DFT results

Co4PdNi (P3m1), (11-20) surface, 3.8 Å film | PBEsol | density of states within about 0.2 eV of the Fermi level 1.334 states/eV per atom | spin polarisation near the Fermi level -71.39 % | largest spin moment on one atom 1.996 μB
tetragonal CaSc4Pd5 (P4/mmm, No. 123), (110) slab, t_film = 7.0 Å | HSE06 | density of states within about 0.2 eV of the Fermi level 0.498 states/eV per atom